| Compound | Space group | System | Theory | Remark | Result |
|---|---|---|---|---|---|
| Mg1 Te2 Zn1 | I-42d, #122 | - | HSEsol+SOC | - | V/N 30 A^3/atom |
| C1 Hf1 Si1 Ti1 | Pmn2<sub>1</sub>, #31 | - | DFT (r2SCAN) | doubtful: it includes the strain energy of another functional's geometry | heat of formation -0.5 eV atom⁻¹ |
| SrCu2O2 | I41/amd | +1.6% uniaxial strain along [110], other dimensions held | CHGNet 0.3.0 (machine-learned potential) | - | total energy per atom referenced to zero strain 1.019 meV atom⁻¹; uniaxial stress σ (positive in tension) 1.401 GPa |
| Cd4 Mg1 S4 Se1 | I-4, #82 | - | DFT (r2SCAN) | - | heat of formation -1.0 eV atom⁻¹ |